{"formula": "Al7CuNiPt3", "sg": "Amm2", "case": "neutral V_Al (site 4 of 5), 24-atom cell, from the pure elements", "xc": "WC", "remark": "doubtful: it includes the strain energy of another functional's geometry", "formation energy [eV]": 2.58}
{"formula": "Ti2AlN", "sg": "P63/mmc", "case": "Li substituting for Al, 1 in 8", "xc": "r2SCAN+SOC", "density of states within about 0.4 eV of the Fermi level [states/eV per atom]": 0.467}
{"formula": "Co4PdNi3", "sg": "C2/m", "case": "neutral Pd vacancy, 32-atom cell, from the pure elements", "xc": "PBEsol", "formation energy [eV]": 1.41}
{"formula": "PdZr6Te2", "sg": "P31m", "case": "neutral V_Zr (12-fold site), 27-atom cell, from the pure elements", "xc": "PBEsol", "formation energy [eV]": 2.13}